DFT results

olivine LiFePO4
functional: HSE06+D3
remark: D3 may have made this false
theoretical minimum direct energy gap: 4.18 eV